DFT results

GAM predicts that the (010) monoclinic Ti$_2$Se$_3$ surface (P2$_1$/m, #11) (3.5 Å film) has a work function of 4.65 eV.